First-principles data

With PBE+D3(BJ), we obtain for an I-for-Te substitution (I_Te) in TaMoS2Te2 [P-6m2, hexagonal] (1 in 8) a density of states within about 0.4 eV of the Fermi energy of 0.485 states/eV per atom.
Calculations on Nb2ZrTiO8 [Pm] with PBE+U yield a density of states within about 0.4 eV of the Fermi energy of 0.428 states/eV per atom, a spin polarization ratio near the Fermi energy of 40.13 % and a largest on-site spin moment of 0.722 μB.
With DFT (PBEsol), we obtain for Mn substituting for Mo (site 1 of 2) in MoN [P63/mmc] (under -0.8% of biaxial strain in the (0001) plane, 1 in 16) a density of states within about 0.4 eV of the Fermi energy of 0.424 states/eV per atom, a spin polarization ratio near the Fermi energy of 12.67 %, a net spin magnetization integrated over the cell of 2.652 μB and a largest on-site spin moment of 2.462 μB.
Calculations on Ti4Co7Ge6 [Im-3m, cubic] with MS2 (remark: doubtful) yield a density of states within about 0.4 eV of the Fermi energy of 0.585 states/eV per atom.
Calculations on CoPd [P4/mmm] with DFT (LDA) yield a density of states within about 0.4 eV of the Fermi energy of 1.259 states/eV per atom, a spin polarization ratio near the Fermi energy of -66.68 %, a largest on-site spin moment of 1.785 μB, a polarization-averaged intraband plasma energy of 6.891 eV, a basal-plane Drude plasma energy ħω_p of 6.931 eV and an ωp ∥ c of 6.811 eV. In the lab, CoPd (phase not stated) shows an ordered moment of 2 μB (for Co, neutron diffraction).
Calculations on a sheet of CuS with DFT (PBEsol) (remark: doubtful: the average over energy may be far from the value at the Fermi level itself, and can even change the other way) yield a density of states within about 0.4 eV of the Fermi energy of 0.395 states/eV per atom.
Calculations on Ni3SnPbS2 [R-3m] with PW91 (remark: doubtful) yield a density of states within about 0.4 eV of the Fermi energy of 0.475 states/eV per atom.
With DFT (LDA), we obtain for a neutral missing Sn atom (v_Sn) (next to 4 Ge) in ordered Sn0.5Ge0.5 [P-3m1, trigonal] (32-atom cell) a density of states within about 0.4 eV of the Fermi energy of 0.191 states/eV per atom.